Boltzmann equation in r²SCAN, with Mg's mass set to 112.4 predicts that Mg4TeSe3 (R3m) (temperature: 300, mass of: Mg, mass: 112.4) has a coherence fraction κ_C/(κ_P + κ_C) at room temperature from r2SCAN BTE calculations with one element's mass modified of 1.00 %, a four-phonon contribution to the total scattering rate of heat-carrying phonons at room temperature with one element's mass modified (BTE, r2SCAN) of 14.0 %, a phonon mean free path at 50% cumulative lattice thermal conductivity at room temperature (BTE, r2SCAN, one element's mass changed) of 93.5 nm, an a-axis lattice thermal conductivity κ_lat at room temperature with mass substitution on one element (r2SCAN, phonon BTE) of 8.41 W/(m K), a b-axis lattice thermal conductivity at room temperature (BTE, r2SCAN) with the atomic mass of one element changed of 8.41 W/(m K) and a κ_L along c at room temperature (r2SCAN BTE, mass of one atomic species changed) of 6.37 W/(m K). Boltzmann equation in r²SCAN, with Hf's mass set to 47.9 gives HfS2 (Pnma) (temperature: 300, mass of: Hf, mass: 47.9) a coherence fraction κ_C/(κ_P + κ_C) at room temperature from r2SCAN BTE calculations with one element's mass modified of 15.00 %, a four-phonon contribution to the total scattering rate of heat-carrying phonons at room temperature with one element's mass modified (BTE, r2SCAN) of 14.0 %, a phonon mean free path at 50% cumulative lattice thermal conductivity at room temperature (BTE, r2SCAN, one element's mass changed) of 5.4 nm, an a-axis lattice thermal conductivity κ_lat at room temperature with mass substitution on one element (r2SCAN, phonon BTE) of 4.30 W/(m K), a b-axis lattice thermal conductivity at room temperature (BTE, r2SCAN) with the atomic mass of one element changed of 3.23 W/(m K) and a κ_L along c at room temperature (r2SCAN BTE, mass of one atomic species changed) of 2.47 W/(m K). Boltzmann equation in r²SCAN+rVV10, with Te's mass set to 79 predicts that AgZnGaTe3 (Cm) (temperature: 300, mass of: Te, mass: 79.0) has a coherence fraction κ_C/(κ_P + κ_C) at room temperature from r2SCAN BTE calculations with one element's mass modified of 2.68 %, a four-phonon contribution to the total scattering rate of heat-carrying phonons at room temperature with one element's mass modified (BTE, r2SCAN) of 24.8 %, a phonon mean free path at 50% cumulative lattice thermal conductivity at room temperature (BTE, r2SCAN, one element's mass changed) of 87.2 nm, an a-axis lattice thermal conductivity κ_lat at room temperature with mass substitution on one element (r2SCAN, phonon BTE) of 2.61 W/(m K), a b-axis lattice thermal conductivity at room temperature (BTE, r2SCAN) with the atomic mass of one element changed of 3.38 W/(m K) and a κ_L along c at room temperature (r2SCAN BTE, mass of one atomic species changed) of 2.57 W/(m K). Boltzmann equation in r²SCAN, with Hg's mass set to 112.4 predicts that HgZnSeS (R3m) (temperature: 300, mass of: Hg, mass: 112.4) has a coherence fraction κ_C/(κ_P + κ_C) at room temperature from r2SCAN BTE calculations with one element's mass modified of 3.93 %, a four-phonon contribution to the total scattering rate of heat-carrying phonons at room temperature with one element's mass modified (BTE, r2SCAN) of 34.7 %, a phonon mean free path at 50% cumulative lattice thermal conductivity at room temperature (BTE, r2SCAN, one element's mass changed) of 16.6 nm, an a-axis lattice thermal conductivity κ_lat at room temperature with mass substitution on one element (r2SCAN, phonon BTE) of 2.49 W/(m K), a b-axis lattice thermal conductivity at room temperature (BTE, r2SCAN) with the atomic mass of one element changed of 2.49 W/(m K) and a κ_L along c at room temperature (r2SCAN BTE, mass of one atomic species changed) of 1.84 W/(m K). Boltzmann equation in r²SCAN, with Hg's mass set to 88.8 gives AgHg2AlTe4 (I-42m) (temperature: 300, grain: 20, mass of: Hg, mass: 88.8) a coherence fraction κ_C/(κ_P + κ_C) at room temperature from r2SCAN BTE calculations with one element's mass modified of 11.47 %, a four-phonon contribution to the total scattering rate of heat-carrying phonons at room temperature with one element's mass modified (BTE, r2SCAN) of 37.2 %, a phonon mean free path at 50% cumulative lattice thermal conductivity at room temperature (BTE, r2SCAN, one element's mass changed) of 40.8 nm, an a-axis lattice thermal conductivity κ_lat at room temperature with mass substitution on one element (r2SCAN, phonon BTE) of 0.99 W/(m K), a b-axis lattice thermal conductivity at room temperature (BTE, r2SCAN) with the atomic mass of one element changed of 0.99 W/(m K) and a κ_L along c at room temperature (r2SCAN BTE, mass of one atomic species changed) of 0.93 W/(m K). Boltzmann equation in r²SCAN, with V's mass set to 180.9 predicts that LaVN3 (P1) (temperature: 300, grain: 20, mass of: V, mass: 180.9) has a coherence fraction κ_C/(κ_P + κ_C) at room temperature from r2SCAN BTE calculations with one element's mass modified of 2.30 %, a four-phonon contribution to the total scattering rate of heat-carrying phonons at room temperature with one element's mass modified (BTE, r2SCAN) of 5.5 %, a phonon mean free path at 50% cumulative lattice thermal conductivity at room temperature (BTE, r2SCAN, one element's mass changed) of 37.5 nm, an a-axis lattice thermal conductivity κ_lat at room temperature with mass substitution on one element (r2SCAN, phonon BTE) of 9.31 W/(m K), a b-axis lattice thermal conductivity at room temperature (BTE, r2SCAN) with the atomic mass of one element changed of 6.60 W/(m K) and a κ_L along c at room temperature (r2SCAN BTE, mass of one atomic species changed) of 6.31 W/(m K). Boltzmann equation in r²SCAN+rVV10, with S's mass set to 79 gives AgZnInS3 (Cm) (temperature: 300, mass of: S, mass: 79.0) a coherence fraction κ_C/(κ_P + κ_C) at room temperature from r2SCAN BTE calculations with one element's mass modified of 6.14 %, a four-phonon contribution to the total scattering rate of heat-carrying phonons at room temperature with one element's mass modified (BTE, r2SCAN) of 32.3 %, a phonon mean free path at 50% cumulative lattice thermal conductivity at room temperature (BTE, r2SCAN, one element's mass changed) of 20.4 nm, an a-axis lattice thermal conductivity κ_lat at room temperature with mass substitution on one element (r2SCAN, phonon BTE) of 1.58 W/(m K), a b-axis lattice thermal conductivity at room temperature (BTE, r2SCAN) with the atomic mass of one element changed of 2.19 W/(m K) and a κ_L along c at room temperature (r2SCAN BTE, mass of one atomic species changed) of 1.37 W/(m K). Boltzmann equation in r²SCAN, with Hg's mass set to 65.4 predicts that HgCdSeS (R3m) (temperature: 300, mass of: Hg, mass: 65.4) has a coherence fraction κ_C/(κ_P + κ_C) at room temperature from r2SCAN BTE calculations with one element's mass modified of 6.44 %, a four-phonon contribution to the total scattering rate of heat-carrying phonons at room temperature with one element's mass modified (BTE, r2SCAN) of 49.0 %, a phonon mean free path at 50% cumulative lattice thermal conductivity at room temperature (BTE, r2SCAN, one element's mass changed) of 40.9 nm, an a-axis lattice thermal conductivity κ_lat at room temperature with mass substitution on one element (r2SCAN, phonon BTE) of 1.89 W/(m K), a b-axis lattice thermal conductivity at room temperature (BTE, r2SCAN) with the atomic mass of one element changed of 1.89 W/(m K) and a κ_L along c at room temperature (r2SCAN BTE, mass of one atomic species changed) of 1.89 W/(m K).